Simulation summary

We ran r2SCAN+rVV10 on the reaction WCl4* + H2 → WHCl3* + HCl on methylated a-SiO<sub>2</sub> (SiOCH model, 2.8 Si-CH<sub>3</sub>/nm², 1.4 OH/nm²) after the reaction O-H* + WCl<sub>5</sub> → O-WCl<sub>4</sub>* + HCl (1.45 nm² cell) (remark: one patch of a glass that a learned potential made; the reference surface relaxed to a lower form; the slab may have a lower form) and found that its H-Cl distance at the transition state (a bond that the reaction forms) is 1.43 Å, its W-H distance at the transition state (a bond that the reaction forms) is 1.77 Å, its H-H distance at the transition state (a bond that the reaction breaks) is 1.14 Å, its W-Cl distance at the transition state (a bond that the reaction breaks) is 2.80 Å, its lower bound on the transition state's imaginary frequency is 98 cm-1 and its zero-point correction to the transition-state energy (relative to the separated reactants) is 0.11 eV. We ran r2SCAN+rVV10 on the reaction Si-H* + MoCl5 → Si-MoCl4* + HCl on H-terminated Si<sub>0.5</sub>Ge<sub>0.5</sub>(100)-(2×1) (one H per dimer atom) (1.22 nm² cell) (remark: one random arrangement of the alloy) and found that its H-Cl distance at the transition state (a bond that the reaction forms) is 1.58 Å, its Mo-Si distance at the transition state (a bond that the reaction forms) is 2.82 Å, its Si-H distance at the transition state (a bond that the reaction breaks) is 1.82 Å and its lower bound on the transition state's imaginary frequency is 299 cm-1. We ran r2SCAN+rVV10 on the reaction MoOCl3* + H2 → MoHOCl2* + HCl on hydroxylated m-ZrO<sub>2</sub>(-111) with 4.5 nm⁻² bridging OH, after O-H* + MoOCl<sub>4</sub> → O-MoOCl<sub>3</sub>* + HCl (1.33 nm² cell) and found that its H-Cl distance at the transition state (a bond that the reaction forms) is 1.40 Å, its Mo-H distance at the transition state (a bond that the reaction forms) is 1.77 Å, its H-H distance at the transition state (a bond that the reaction breaks) is 1.17 Å, its Mo-Cl distance at the transition state (a bond that the reaction breaks) is 2.94 Å, its lower bound on the transition state's imaginary frequency is 66 cm-1 and its zero-point correction to the transition-state energy (relative to the separated reactants) is 0.10 eV. We ran r2SCAN+rVV10 on the reaction MoOCl3* + H2 → MoHOCl2* + HCl on amorphous WO3 with 4.1 OH per nm² (a model of tungsten's native oxide), carrying the product of O-H* + MoOCl4 → O-MoOCl3* + HCl (1.46 nm² cell) (remark: one patch of a glass that a learned potential made; the precursor's own reaction is doubtful; the reference surface relaxed to a lower form) and found that its H-Cl distance at the transition state (a bond that the reaction forms) is 1.48 Å, its Mo-H distance at the transition state (a bond that the reaction forms) is 1.76 Å, its H-H distance at the transition state (a bond that the reaction breaks) is 1.06 Å, its Mo-Cl distance at the transition state (a bond that the reaction breaks) is 2.76 Å, its lower bound on the transition state's imaginary frequency is 125 cm-1 and its zero-point correction to the transition-state energy (relative to the separated reactants) is 0.09 eV.